Simulation summary

Task: estimate the ωB97M-V//PBE0-D3(BJ) result for the gas-phase reaction Ta((CH3)3CN)(N(CH3)2)3 → Ta(N(CH3)2)3 + (CH3)3CN (remark: not checked against measurements; a species has a lower, rearranged form).
Answer: reaction enthalpy at 298 K 586.7 kJ mol⁻¹